Relaxed structures from a DFT study of Br on P's site in In4AsP3 (P-43m)

They can include metastable forms and reference structures, such as a clean host or a free molecule. Learned potentials proposed many of the starting structures, and made any amorphous part.

A periodic cell (As6BrIn24P17, charge -2), relaxed in HSE06:
48
Lattice="-5.9341 -5.9341 5.9341 -5.9341 5.9341 5.9341 -5.9341 0 -11.8683" pbc="T T T"
In -7.644 1.916 -7.887
In -10.432 -1.426 -7.31
As -6.065 0.267 -6.208
P -8.789 -2.832 -6.04
P -9.018 2.929 -5.95
As -12.091 -0.226 -5.672
In -7.387 -1.343 -4.576
In -10.439 1.424 -4.476
In -4.449 1.449 -4.533
In -13.599 -1.916 -4.031
P -5.965 -2.917 -3.055
Br -10.697 -3.107 -3.036
P -3.014 -0.029 -3.015
P -8.798 0.121 -3.014
P -11.841 3.005 -3.038
In -13.369 1.563 -1.625
In -7.431 -4.4 -1.542
In -4.46 -1.522 -1.529
In -7.418 1.619 -1.521
In -10.432 4.493 -1.488
In -16.416 -1.371 -1.383
In -10.01 -1.27 -1.295
As -11.937 -0.049 -0.054
As -6.017 -0.021 -0.032
P -8.964 2.966 0.008
P -8.778 -2.978 0.095
As -0.158 0.122 0.127
In -15.377 0.724 0.738
In -13.392 -1.648 1.495
In -1.607 -1.499 1.518
In -10.405 1.459 1.484
In -4.52 1.476 1.473
In -7.459 4.343 1.55
In -7.394 -1.515 1.617
P -11.779 -2.993 2.925
P -8.921 0.004 2.991
P -3.096 -0.008 2.961
P -5.954 2.916 3.048
P -5.928 -2.966 3.066
P -14.708 -0.154 3.089
In -7.538 -4.432 4.421
In -10.4 -1.48 4.438
In -7.44 1.418 4.542
P -9.016 -2.987 5.906
P -8.963 2.94 5.934
As -11.924 -0.007 5.964
In -10.423 1.506 7.461
P -8.985 0.024 8.908

A periodic cell (As6BrIn24P17, charge -4), relaxed in HSE06:
48
Lattice="-5.9341 -5.9341 5.9341 -5.9341 5.9341 5.9341 -5.9341 0 -11.8683" pbc="T T T"
In -7.254 1.736 -8.128
In -10.347 4.372 -7.437
In -10.426 -1.534 -7.279
As -6.111 0.037 -6.104
P -8.859 2.815 -6.097
P -9.105 -3.079 -5.728
In -7.479 -1.519 -4.496
In -4.5 1.357 -4.544
In -10.404 1.519 -4.505
In -13.63 -1.958 -4.096
In -10.809 -4.52 -4.027
P -8.614 0.318 -3.116
Br -11.027 -1.715 -2.975
P -3.017 -0.096 -3.027
P -11.912 2.933 -2.952
P -5.987 -2.971 -2.941
P -14.874 0.036 -2.922
In -7.24 1.719 -1.579
In -4.452 -1.55 -1.497
In -10.405 4.429 -1.482
In -13.507 1.614 -1.414
In -9.594 -0.749 -0.943
P -8.874 -3.097 0.016
As -6.013 -0.048 -0.045
As -11.957 0.067 0.029
P -8.912 2.92 -0.022
In -13.467 -1.595 1.377
In -7.451 -1.616 1.524
In -4.437 1.358 1.473
In -10.422 1.506 1.542
In -7.449 4.343 1.487
P -11.732 -2.867 2.804
P -14.831 -0.121 2.937
P -8.853 0.022 2.933
P -5.906 2.895 2.918
P -5.948 -3.016 3.022
P -3.055 -0.145 2.986
In -7.481 -4.55 4.388
In -10.302 -1.491 4.359
In -13.399 1.396 4.391
In -7.35 1.435 4.454
P -9.012 -3.1 5.798
As -11.851 -0.068 5.924
P -8.935 2.875 5.893
As -5.986 5.812 5.888
As -6.118 -0.144 6.1
In -7.513 4.352 7.433
In -10.387 1.474 7.467

A periodic cell (As6BrIn24P17, charge -3, net moment 1 μB), relaxed in HSE06:
48
Lattice="-5.9341 -5.9341 5.9341 -5.9341 5.9341 5.9341 -5.9341 0 -11.8683" pbc="T T T"
In -7.49 1.651 -8.118
In -10.38 -1.613 -7.307
As -6.099 0.108 -6.161
P -8.863 2.85 -6.064
P -8.966 -3.101 -5.817
As -11.959 -0.201 -5.765
In -7.434 -1.5 -4.554
In -4.516 1.43 -4.554
In -10.368 1.49 -4.486
In -10.85 -4.171 -4.117
P -3.032 -0.09 -3.079
P -14.76 -0.076 -3.009
P -8.752 0.112 -3.011
P -11.848 2.944 -2.989
P -5.978 -2.841 -2.881
Br -11.863 -1.764 -2.086
In -7.341 1.633 -1.582
In -16.26 -1.506 -1.504
In -13.387 1.523 -1.503
In -10.374 4.49 -1.54
In -4.418 -1.478 -1.439
In -9.797 -0.879 -0.922
As -6.026 -0.013 -0.007
P -8.899 2.983 -0.036
P -8.822 -3.01 0.057
As -11.84 0.266 0.285
In -13.46 -1.535 1.409
In -4.464 1.413 1.496
In -7.399 4.372 1.472
In -7.37 -1.603 1.596
In -10.291 1.709 1.717
P -11.825 -2.914 2.831
P -3.124 -0.239 2.895
P -14.906 0.017 2.85
P -5.928 -3.08 3.041
P -8.83 0.015 2.977
P -5.909 2.922 2.966
In -10.387 -1.475 4.34
In -13.423 1.457 4.329
In -7.499 -4.6 4.368
In -7.32 1.414 4.503
P -9.095 -3.143 5.708
As -11.869 0.015 5.904
P -8.911 2.877 5.894
As -5.933 5.887 5.918
In -7.447 4.353 7.379
In -7.56 -2.115 7.508
In -10.318 1.444 7.49

A periodic cell (As6BrIn24P17, charge -1, net moment 1 μB), relaxed in HSE06:
48
Lattice="-5.9341 -5.9341 5.9341 -5.9341 5.9341 5.9341 -5.9341 0 -11.8683" pbc="T T T"
In -7.364 -1.437 -10.374
In -10.372 -1.645 -7.355
In -7.846 1.206 -7.109
As -5.8 0.055 -6
P -8.796 -2.982 -5.896
As -11.849 -0.005 -5.894
P -9.053 2.999 -5.825
As -11.717 -5.717 -5.698
In -7.318 -1.458 -4.491
In -10.416 1.528 -4.283
In -10.23 -4.035 -3.956
P -8.774 0.061 -3.024
P -2.931 -0.025 -2.946
P -11.908 2.997 -2.899
Br -12.982 -2.74 -2.762
In -10.075 -1.89 -1.898
In -10.255 4.443 -1.602
In -4.408 -1.553 -1.541
In -7.389 1.544 -1.523
In -13.318 1.441 -1.435
As -11.669 -0.215 -0.247
As -5.898 -0.005 -0.023
P -8.883 2.969 -0.016
P -8.762 -2.99 0.052
In -13.275 -1.498 1.379
In -10.398 1.43 1.382
In -10.256 -4.393 1.522
In -7.424 -1.451 1.529
In -4.447 1.515 1.541
In -7.423 4.425 1.496
P -11.842 -2.971 2.897
P -14.676 -0.037 2.916
P -11.835 2.921 2.918
P -6.019 -2.942 3.035
P -3.079 -0.118 2.976
P -8.903 0.049 2.955
P -5.933 2.987 2.992
In -10.394 -1.501 4.33
In -13.298 1.452 4.449
In -7.426 1.521 4.44
In -7.389 -4.513 4.506
In -4.545 4.523 4.517
P -8.999 -3.004 5.84
As -11.78 -0.008 5.969
P -8.869 3.004 5.963
In -7.906 -1.167 7.148
In -10.42 1.65 7.481
P -9.043 0.141 8.966

A periodic cell (As6BrIn24P17, charge +2), relaxed in DD-RSH-CAM:
48
Lattice="-5.9341 -5.9341 5.9341 -5.9341 5.9341 5.9341 -5.9341 0 -11.8683" pbc="T T T"
In -7.674 1.291 -7.231
P -8.857 -2.929 -5.964
As -11.835 0.014 -5.959
As -5.882 -0.005 -5.931
P -8.94 3.005 -5.916
In -10.129 -4.638 -4.645
In -7.382 -1.523 -4.415
In -10.384 1.521 -4.405
Br -11.862 -2.977 -2.973
P -8.858 0.022 -3.014
P -2.967 -0.004 -2.97
P -11.867 2.985 -2.972
P -5.923 2.955 -2.963
In -7.39 -4.42 -1.512
In -4.409 -1.502 -1.499
In -13.35 1.519 -1.539
In -7.421 1.516 -1.498
In -10.345 4.403 -1.515
In -10.132 -1.301 -1.308
P -8.861 -3.002 0.017
As -11.898 0.014 0.014
As -5.934 -0.011 -0.009
As -0.047 -0.008 -0.015
P -8.901 2.955 -0.007
In -10.349 -4.415 1.534
In -13.343 -1.542 1.526
In -7.424 -1.495 1.516
In -10.343 1.509 1.517
In -4.478 1.518 1.505
In -7.459 4.433 1.492
P -3.01 -0.022 2.928
P -5.945 -2.979 2.955
P -14.79 -0.022 2.996
P -8.9 -0.011 2.963
P -11.836 2.966 2.973
P -5.965 2.967 2.952
In -7.451 -4.417 4.393
In -10.377 -1.494 4.41
In -4.454 -1.542 4.398
In -7.457 1.511 4.41
In -4.48 4.41 4.404
P -8.939 -3.001 5.908
As -11.866 -0.011 5.937
P -8.9 2.957 5.933
In -7.67 -1.298 7.23
In -10.381 1.52 7.423
In -7.453 4.404 7.44
P -8.943 0.023 8.937

A periodic cell (As6BrIn24P17, charge +1, net moment 1 μB), relaxed in DD-RSH-CAM:
48
Lattice="-5.9341 -5.9341 5.9341 -5.9341 5.9341 5.9341 -5.9341 0 -11.8683" pbc="T T T"
In -7.669 1.294 -7.246
P -8.844 -2.938 -5.962
As -5.887 -0.002 -5.926
P -8.946 2.993 -5.918
In -10.121 -4.633 -4.619
In -7.389 -1.511 -4.414
In -10.393 1.517 -4.411
P -8.847 0.045 -3.01
P -2.958 -0.006 -2.971
P -11.861 3.001 -2.973
Br -11.829 -3.039 -2.944
In -7.396 -4.411 -1.512
In -4.409 -1.502 -1.499
In -13.343 1.522 -1.543
In -7.409 1.528 -1.504
In -10.337 4.424 -1.521
In -10.135 -1.321 -1.348
P -8.842 -2.974 0.022
As -11.875 0.014 0.002
As -5.926 -0.001 -0.007
As -0.029 0.001 -0.019
P -8.899 2.963 -0.012
In -10.326 -4.412 1.518
In -13.326 -1.556 1.502
In -7.415 -1.483 1.532
In -1.514 -1.508 1.508
In -10.348 1.517 1.511
In -4.457 1.53 1.497
In -7.446 4.428 1.491
P -3.025 -0.029 2.939
P -11.835 -2.982 2.956
P -5.949 -2.971 2.97
P -14.754 -0.039 2.98
P -8.898 0.009 2.961
P -11.839 2.973 2.976
P -5.949 2.971 2.951
In -7.456 -4.408 4.406
In -10.372 -1.483 4.4
In -4.457 -1.539 4.423
In -7.447 1.515 4.416
In -4.462 4.427 4.401
P -8.94 -2.97 5.901
As -11.864 -0.003 5.934
As -5.929 0.006 5.923
P -8.891 2.967 5.935
In -7.633 -1.353 7.313
In -10.384 1.535 7.426
P -8.95 0.052 8.926

A periodic cell (As6BrIn24P17), relaxed in DD-RSH-CAM:
48
Lattice="-5.9341 -5.9341 5.9341 -5.9341 5.9341 5.9341 -5.9341 0 -11.8683" pbc="T T T"
In -7.385 -1.415 -10.341
In -10.412 -1.645 -7.378
In -7.845 1.215 -7.113
P -8.768 -2.965 -5.958
As -5.795 0.064 -6.014
As -11.867 -0.015 -5.891
P -9.039 2.995 -5.811
As -11.717 -5.673 -5.642
In -7.302 -1.456 -4.503
In -10.429 1.511 -4.294
In -10.068 -4.05 -4.028
P -8.8 0.019 -3.031
P -5.941 2.943 -3.035
Br -12.88 -2.852 -2.869
P -2.933 -0.001 -2.925
P -11.906 3 -2.912
In -10.063 -1.945 -1.942
In -10.259 4.427 -1.596
In -4.419 -1.539 -1.536
In -13.282 1.42 -1.46
In -7.417 1.514 -1.507
In -16.381 -1.387 -1.365
As -11.631 -0.247 -0.285
P -8.784 -2.988 0.023
As -5.894 0.013 0.002
P -8.883 2.972 -0.007
In -13.249 -1.497 1.361
In -10.392 1.42 1.375
In -10.265 -4.39 1.527
In -7.45 -1.434 1.517
In -7.434 4.446 1.51
In -4.474 1.557 1.585
P -14.665 -0.057 2.919
P -11.833 2.919 2.908
P -6.054 -2.948 3.019
P -3.107 -0.099 2.991
P -8.923 0.045 2.967
P -5.95 3.041 3.05
In -10.418 -1.514 4.33
In -7.406 -4.479 4.543
In -13.287 1.452 4.451
In -7.446 1.526 4.454
P -9.027 -2.993 5.864
As -11.78 -0.008 5.975
P -8.87 3.026 5.973
In -7.92 -1.168 7.168
In -10.424 1.658 7.48
P -9.049 0.146 8.981

A periodic cell (As6BrIn24P17, charge -2), relaxed in DD-RSH-CAM:
48
Lattice="-5.9341 -5.9341 5.9341 -5.9341 5.9341 5.9341 -5.9341 0 -11.8683" pbc="T T T"
In -7.633 1.915 -7.888
In -10.434 -1.421 -7.304
As -6.073 0.272 -6.213
P -8.791 -2.834 -6.038
P -9.02 2.925 -5.955
As -12.102 -0.23 -5.665
In -7.388 -1.34 -4.577
In -10.44 1.419 -4.481
In -4.449 1.442 -4.534
In -13.589 -1.919 -4.028
P -5.966 -2.917 -3.062
Br -10.696 -3.111 -3.041
P -3.01 -0.032 -3.015
P -8.799 0.122 -3.015
P -11.836 3.004 -3.042
In -13.369 1.564 -1.63
In -7.433 -4.394 -1.546
In -4.461 -1.524 -1.531
In -7.419 1.623 -1.523
In -10.438 4.495 -1.487
In -16.42 -1.366 -1.38
In -10.012 -1.273 -1.298
As -11.946 -0.054 -0.058
As -6.02 -0.022 -0.033
P -8.969 2.968 0.007
P -8.781 -2.98 0.097
As -0.156 0.137 0.141
In -15.379 0.732 0.747
In -13.395 -1.655 1.495
In -1.606 -1.499 1.523
In -10.408 1.454 1.48
In -4.516 1.475 1.472
In -7.393 -1.518 1.621
In -7.458 4.337 1.551
P -11.774 -2.994 2.923
P -8.92 0.006 2.991
P -3.093 -0.008 2.967
P -5.921 -2.966 3.07
P -14.71 -0.155 3.089
P -5.947 2.914 3.052
In -7.538 -4.428 4.42
In -10.399 -1.479 4.439
In -7.437 1.418 4.542
P -9.011 -2.983 5.908
P -8.96 2.942 5.933
As -11.93 -0.006 5.963
In -10.421 1.507 7.459
P -8.984 0.02 8.905

A periodic cell (As6BrIn24P17, charge -4, net moment 2 μB), relaxed in DD-RSH-CAM:
48
Lattice="-5.9341 -5.9341 5.9341 -5.9341 5.9341 5.9341 -5.9341 0 -11.8683" pbc="T T T"
In -7.251 1.736 -8.125
In -10.337 4.369 -7.436
In -10.425 -1.537 -7.269
As -6.126 0.04 -6.109
P -8.854 2.797 -6.104
P -9.116 -3.091 -5.717
In -7.486 -1.523 -4.497
In -4.506 1.354 -4.548
In -10.407 1.516 -4.506
In -13.624 -1.96 -4.097
In -10.814 -4.515 -4.022
P -8.611 0.321 -3.117
Br -11.027 -1.713 -2.972
P -3.018 -0.094 -3.028
P -11.908 2.932 -2.951
P -5.991 -2.969 -2.94
P -14.864 0.034 -2.923
In -7.234 1.728 -1.581
In -4.452 -1.548 -1.496
In -10.406 4.434 -1.483
In -13.51 1.621 -1.413
In -9.59 -0.744 -0.945
P -8.886 -3.096 0.007
As -6.019 -0.047 -0.044
As -11.96 0.061 0.02
P -8.917 2.917 -0.026
In -13.471 -1.602 1.37
In -7.456 -1.622 1.523
In -4.431 1.355 1.477
In -10.427 1.505 1.541
In -7.452 4.339 1.487
P -11.725 -2.858 2.797
P -14.835 -0.118 2.926
P -8.848 0.027 2.929
P -5.9 2.896 2.919
P -5.943 -3.014 3.024
P -3.051 -0.144 2.999
In -7.479 -4.549 4.388
In -10.296 -1.486 4.359
In -13.403 1.394 4.388
In -7.346 1.438 4.454
P -9.007 -3.098 5.8
As -11.852 -0.067 5.925
P -8.933 2.876 5.893
As -5.979 5.813 5.892
As -6.126 -0.15 6.106
In -7.513 4.353 7.438
In -10.383 1.474 7.47

A periodic cell (As6BrIn24P17, charge -4), relaxed in DD-RSH-CAM with forces of up to 0.11 eV/Å left:
48
Lattice="-5.9341 -5.9341 5.9341 -5.9341 5.9341 5.9341 -5.9341 0 -11.8683" pbc="T T T"
In -7.268 1.695 -8.169
In -10.329 4.365 -7.452
In -10.444 -1.55 -7.265
As -6.14 0.049 -6.119
P -8.823 2.797 -6.14
P -9.134 -3.103 -5.709
As -12.038 -0.134 -5.741
In -4.496 1.35 -4.561
In -7.514 -1.517 -4.479
In -10.381 1.53 -4.495
In -13.575 -1.962 -4.118
In -10.834 -4.528 -4.044
P -8.629 0.309 -3.059
P -3.019 -0.095 -3.018
P -5.989 -2.958 -2.949
Br -10.99 -1.757 -2.934
P -11.906 2.932 -2.95
In -7.231 1.734 -1.562
In -4.454 -1.545 -1.497
In -10.408 4.443 -1.483
In -13.512 1.604 -1.417
In -9.574 -0.732 -0.877
P -8.881 -3.102 -0.006
As -6.002 -0.036 -0.047
As -11.95 0.066 0.019
P -8.915 2.937 -0.018
In -13.465 -1.604 1.363
In -7.476 -1.585 1.503
In -4.431 1.356 1.481
In -10.412 1.508 1.542
In -7.447 4.356 1.488
P -11.727 -2.869 2.791
P -14.85 -0.118 2.904
P -5.904 2.899 2.92
P -5.97 -2.997 3.014
P -3.066 -0.173 2.991
P -8.841 0.046 2.954
In -7.487 -4.538 4.395
In -10.299 -1.491 4.351
In -13.412 1.39 4.369
In -7.341 1.451 4.481
P -9.013 -3.09 5.82
As -11.855 -0.066 5.908
P -8.946 2.879 5.897
As -5.981 5.803 5.88
In -7.511 4.342 7.429
In -10.399 1.475 7.471
P -8.924 0.021 8.923

A periodic cell (As6BrIn24P17, charge -3, net moment 1 μB), relaxed in DD-RSH-CAM:
48
Lattice="-5.9341 -5.9341 5.9341 -5.9341 5.9341 5.9341 -5.9341 0 -11.8683" pbc="T T T"
In -7.485 1.65 -8.122
In -10.377 -1.617 -7.297
As -6.109 0.113 -6.168
P -8.857 2.838 -6.073
P -8.973 -3.116 -5.806
As -11.963 -0.206 -5.755
In -7.438 -1.503 -4.559
In -4.519 1.427 -4.556
In -10.368 1.492 -4.487
In -10.857 -4.164 -4.11
P -3.033 -0.094 -3.082
P -14.751 -0.082 -3.016
P -8.754 0.109 -3.016
P -11.847 2.942 -2.986
P -5.982 -2.834 -2.877
Br -11.865 -1.763 -2.081
In -7.341 1.637 -1.59
In -16.251 -1.505 -1.503
In -13.39 1.521 -1.504
In -10.375 4.495 -1.543
In -4.419 -1.473 -1.434
In -9.794 -0.873 -0.917
As -6.032 -0.008 -0.003
P -8.903 2.981 -0.041
P -8.827 -3.016 0.051
As -11.847 0.27 0.29
In -13.469 -1.536 1.402
In -4.458 1.415 1.502
In -7.399 4.367 1.47
In -7.371 -1.611 1.596
In -10.291 1.715 1.723
P -11.824 -2.907 2.823
P -14.917 0.024 2.836
P -3.121 -0.242 2.903
P -5.924 -3.081 3.047
P -8.825 0.018 2.974
P -5.905 2.925 2.97
In -10.385 -1.47 4.337
In -13.428 1.455 4.321
In -7.498 -4.603 4.368
In -7.316 1.413 4.506
P -9.092 -3.141 5.707
As -11.871 0.02 5.904
P -8.909 2.877 5.893
As -5.923 5.893 5.923
In -7.444 4.353 7.381
In -7.555 -2.119 7.507
In -10.313 1.445 7.492

A periodic cell (As6BrIn24P17, charge -1, net moment 1 μB), relaxed in DD-RSH-CAM:
48
Lattice="-5.9341 -5.9341 5.9341 -5.9341 5.9341 5.9341 -5.9341 0 -11.8683" pbc="T T T"
In -7.358 -1.433 -10.375
In -10.368 -1.645 -7.355
In -7.853 1.206 -7.107
As -5.795 0.061 -6.007
P -8.798 -2.988 -5.891
As -11.842 -0.009 -5.888
P -9.061 3.006 -5.827
As -11.705 -5.701 -5.683
In -7.316 -1.456 -4.497
In -10.421 1.533 -4.28
In -10.228 -4.033 -3.951
P -8.78 0.058 -3.03
P -2.93 -0.028 -2.941
P -11.917 2.998 -2.891
Br -12.978 -2.741 -2.762
In -10.07 -1.894 -1.902
In -10.254 4.443 -1.608
In -4.408 -1.562 -1.545
In -7.396 1.542 -1.522
In -13.319 1.432 -1.428
As -11.657 -0.228 -0.259
As -5.896 -0.007 -0.026
P -8.885 2.972 -0.015
P -8.769 -2.989 0.052
In -13.277 -1.497 1.368
In -10.396 1.425 1.377
In -10.257 -4.392 1.53
In -7.429 -1.446 1.527
In -4.448 1.516 1.542
In -7.421 4.425 1.498
P -11.854 -2.972 2.896
P -14.676 -0.033 2.907
P -11.839 2.914 2.91
P -6.024 -2.936 3.035
P -3.077 -0.119 2.969
P -8.905 0.051 2.959
P -5.929 2.991 2.998
In -10.392 -1.507 4.33
In -13.302 1.454 4.449
In -7.422 1.518 4.443
In -7.382 -4.518 4.507
In -4.548 4.536 4.521
P -8.994 -3.013 5.838
As -11.776 -0.008 5.968
P -8.863 3.005 5.964
In -7.912 -1.165 7.146
In -10.42 1.655 7.483
P -9.043 0.143 8.97
